DFT results

Formula & Case & Functional & Remark & Result \\
\hline
amorphous Zn2SiO4 & reaction Si-O + H2O → Si-OH + H-O of one molecule with one Si-O bond, at one 1.62 Å bond picked as typical, with the attacked Si bonded to 4 O, and the leaving O to 1 Si and 2 Zn at angles of 120° and 141° to the bond & PBE0-D3(BJ) on r2SCAN+rVV10 geometries & a learned potential made the glass; the highest of 2 saddles; the attacked bond doesn't fully break & calculated Γ-point band gap of the cell at the transition state 4.97 eV \\
hydrogenated amorphous silicon carbonitride (SiCN:H) with 39% H (modelled as Si36N22C28H54) & reaction Si-H + CH3OH → Si-OCH3 + H2 of one molecule with one Si-H bond, at one 1.49 Å bond picked for a low product, with the attacked Si bonded to 1 H, 1 N and 2 C, and the leaving H to 1 Si & PBE0-D3(BJ) on r2SCAN+rVV10 geometries & the glass is a bond-switching model & calculated E$_{LUMO}$ − E$_{HOMO}$ at Γ for the starting cell without the molecule 5.49 eV; calculated band gap E$_{g}$ of the simulation cell (Γ point, pre-reactive complex) 5.55 eV; calculated Γ-point band gap of the cell at the transition state 5.51 eV; calculated Γ-point band gap of the product supercell 5.55 eV \\
methylated silica glass (SiCOH) with three Si atoms for every two methyl groups (simulation cell Si$_{27}$C$_{18}$O$_{45}$H$_{54}$) & reaction Si-O + H2O → Si-OH + H-O of one molecule with one Si-O bond, attack at the Si of one SiO3C1 unit, 1.63 Å bond taken as typical, leaving O shared by 2 Si with a bridging angle of 145° & r2SCAN+rVV10 & the glass is a bond-switching model & calculated E$_{LUMO}$ − E$_{HOMO}$ at Γ for the starting cell without the molecule 6.13 eV; calculated band gap E$_{g}$ of the simulation cell (Γ point, pre-reactive complex) 5.83 eV; calculated Γ-point band gap of the cell at the transition state 5.54 eV; calculated Γ-point band gap of the product supercell 6.08 eV \\
a-Si:H supercell of composition H$_{12}$Si$_{108}$ (hydrogen atomic fraction 10%) & reaction Si-H + H2O → Si-OH + H2 of one molecule with one Si-H bond, at one 1.5 Å bond picked for a low transition state, with the attacked Si bonded to H at 1.50, Si at 2.30, Si at 2.32 and Si at 2.32 Å, and the leaving H to 1 Si & r2SCAN+rVV10 & a learned potential made the glass & calculated E$_{LUMO}$ − E$_{HOMO}$ at Γ for the starting cell without the molecule 1.25 eV; calculated band gap E$_{g}$ of the simulation cell (Γ point, pre-reactive complex) 1.24 eV; calculated Γ-point band gap of the cell at the transition state 1.20 eV; calculated Γ-point band gap of the product supercell 1.28 eV \\
Si-rich a-SiN:H with 13 at.% H (Si$_{52}$N$_{56}$H$_{16}$ model) & reaction Si-N + H2O → Si-OH + H-N of one molecule with one Si-N bond, at one 1.81 Å bond picked for a low product, with the attacked Si bonded to 1 H, 2 N and 1 Si, and the leaving N to 3 Si at angles of 107° and 133° to the bond & PBE0-D3(BJ) on r2SCAN+rVV10 geometries & the glass is a bond-switching model & calculated E$_{LUMO}$ − E$_{HOMO}$ at Γ for the starting cell without the molecule 4.08 eV; calculated band gap E$_{g}$ of the simulation cell (Γ point, pre-reactive complex) 4.08 eV; calculated Γ-point band gap of the cell at the transition state 4.15 eV; calculated Γ-point band gap of the product supercell 4.15 eV \\
amorphous SiBCN containing 8 atomic percent hydrogen (modeled as Si$_{28}$B$_{24}$N$_{54}$C$_{8}$H$_{10}$) & reaction B-N + NH3 → B-NH2 + H-N of one molecule with one B-N bond, for cleavage of one 1.46 Å bond selected for a low saddle-point energy, between the attacked B (bonded to 1 N, 2 C) and the leaving N (bonded to 1 B, 2 Si, at 98° and 130° to the bond) & PBE0-D3(BJ) on r2SCAN+rVV10 geometries & the glass is a bond-switching model; this glass's gap and easiest reactions may be those of defects & calculated E$_{LUMO}$ − E$_{HOMO}$ at Γ for the starting cell without the molecule 3.82 eV; calculated band gap E$_{g}$ of the simulation cell (Γ point, pre-reactive complex) 3.77 eV \\
MgSiO$_{3}$ in the amorphous state & reaction Mg-O + HF → Mg-F + H-O of one molecule with one Mg-O bond, for a single typical 2.03 Å bond, target Mg 5-fold coordinated by O, leaving O attached to 1 Si and 2 Mg at 121° and 124° to the bond & PBE0-D3(BJ) on r2SCAN+rVV10 geometries & a learned potential made the glass & calculated E$_{LUMO}$ − E$_{HOMO}$ at Γ for the starting cell without the molecule 6.20 eV \\
carbon-doped oxide (SiCOH) with one CH3 for every three Si (amorphous Si$_{30}$C$_{10}$O$_{55}$H$_{30}$ model) & reaction Si-CH3 + HF → Si-F + CH4 of one molecule with one Si-CH3 bond, for one 1.84 Å Si–C bond selected for low transition-state energy, attacked Si coordinated by 3 O and 1 C, leaving C by 3 H and 1 Si, at 110°, 111° and 112° to the breaking bond & PBE0-D3(BJ) on r2SCAN+rVV10 geometries & the glass is a bond-switching model & calculated E$_{LUMO}$ − E$_{HOMO}$ at Γ for the starting cell without the molecule 8.00 eV; calculated band gap E$_{g}$ of the simulation cell (Γ point, pre-reactive complex) 8.05 eV; calculated Γ-point band gap of the cell at the transition state 8.02 eV; calculated Γ-point band gap of the product supercell 8.01 eV \\
BPSG with an atomic ratio B:P:Si = 3:2:14 (modeled as Si$_{28}$B$_{6}$P$_{4}$O$_{75}$) & reaction B-O + NH3 → B-NH2 + H-O of one molecule with one B-O bond, one scissile bond (1.37 Å, chosen for a low TS), attacked B center bound to 3 O, leaving-group O to 1 B and 1 Si at 144° to the scissile bond & PBE0-D3(BJ) on r2SCAN+rVV10 geometries & the glass is a bond-switching model & calculated E$_{LUMO}$ − E$_{HOMO}$ at Γ for the starting cell without the molecule 7.73 eV; calculated band gap E$_{g}$ of the simulation cell (Γ point, pre-reactive complex) 7.68 eV; calculated Γ-point band gap of the product supercell 7.63 eV \\
amorphous SiOCN containing 11 atomic percent hydrogen (modeled as Si$_{40}$O$_{40}$N$_{18}$C$_{10}$H$_{14}$) & reaction Si-C + H2 → Si-H + H-C of one molecule with one Si-C bond, at one 1.93 Å bond picked as typical, with the attacked Si bonded to 1 O, 1 N and 2 C, and the leaving C to 4 Si at angles of 102°, 107° and 113° to the bond & r2SCAN+rVV10 & the glass is a bond-switching model & calculated E$_{LUMO}$ − E$_{HOMO}$ at Γ for the starting cell without the molecule 4.34 eV; calculated band gap E$_{g}$ of the simulation cell (Γ point, pre-reactive complex) 4.41 eV; calculated Γ-point band gap of the cell at the transition state 4.21 eV; calculated Γ-point band gap of the product supercell 4.27 eV \\
amorphous SiO2 with one OH group to six Si (modelled as Si36O75H6) & reaction Si-O + HF → Si-F + H-O of one molecule with one Si-O bond, at one 1.61 Å bond picked for a low transition state, with the attacked Si bonded to 4 O, and the leaving O to 2 Si at an angle of 130° to the bond & r2SCAN+rVV10 & the glass is a bond-switching model & calculated E$_{LUMO}$ − E$_{HOMO}$ at Γ for the starting cell without the molecule 6.28 eV; calculated band gap E$_{g}$ of the simulation cell (Γ point, pre-reactive complex) 6.18 eV \\
GeO$_{2}$ in the amorphous state & reaction Ge-O + HF → Ge-F + H-O of one molecule with one Ge-O bond, a single typical 1.75 Å bond between the attacked Ge (bound to 4 O) and the leaving O (bound to 2 Ge, bond angle 132°) & r2SCAN+rVV10 & a learned potential made the glass & calculated E$_{LUMO}$ − E$_{HOMO}$ at Γ for the starting cell without the molecule 3.80 eV; calculated band gap E$_{g}$ of the simulation cell (Γ point, pre-reactive complex) 3.81 eV \\
hydrogenated silicon nitride glass (SiN:H, H atomic fraction 20%) represented by Si$_{44}$N$_{62}$H$_{26}$ & reaction Si-N + HF → Si-F + H-N of one molecule with one Si-N bond, attack at the Si of one SiN4 unit, 1.76 Å bond taken as typical, leaving N shared by 3 Si at 120° and 122° to this bond & PBE0-D3(BJ) on r2SCAN+rVV10 geometries & the glass is a bond-switching model; the attacked bond doesn't fully break & calculated Γ-point band gap of the product supercell 5.98 eV \\
phosphosilicate glass with one P to eight Si (modelled as Si32P4O74) & reaction Si-O + NH3 → Si-NH2 + H-O of one molecule with one Si-O bond, at one 1.63 Å bond picked for a low transition state and for a low product, with the attacked Si bonded to 4 O, and the leaving O to 1 P and 1 Si at an angle of 155° to the bond & PBE0-D3(BJ) on r2SCAN+rVV10 geometries & the glass is a bond-switching model; a higher saddle may lie on the way & calculated Γ-point band gap of the cell at the transition state 7.39 eV \\
Al$_{3}$O$_{3}$N in the amorphous state & reaction Al-N + H2O → Al-OH + H-N of one molecule with one Al-N bond, for cleavage of one typical Al–N bond of length 1.82 Å, Al center bound to 2 O and 2 N, departing N bound to 4 Al, angles at N of 106°, 115° and 127° to the bond & PBE0-D3(BJ) on r2SCAN+rVV10 geometries & a learned potential made the glass; the attacked bond doesn't fully break & calculated Γ-point band gap of the cell at the transition state 5.69 eV; calculated Γ-point band gap of the product supercell 5.59 eV \\
Si$_{2}$N$_{2}$O in the amorphous state & reaction Si-N + HBr → Si-Br + H-N of one molecule with one Si-N bond, one typical site, r(Si–N) = 1.78 Å, CN of attacked Si = 1 O + 3 N, CN of leaving N = 3 Si, θ(Si–N–Si) = 123°, 123° from the reacting bond & r2SCAN+rVV10 & a learned potential made the glass & calculated E$_{LUMO}$ − E$_{HOMO}$ at Γ for the starting cell without the molecule 3.60 eV \\